DFT results

silicon nitride (space group P6₃/m), β-Si3N4-type structure, in compression along [2-1-10], other stresses relaxed
functional: r2SCAN
remark: not checked against measurements; the structure may change to another form before the highest stress; the functionals may not fail in the same way
theoretical strength as a fraction of the modulus of elasticity E: 0.159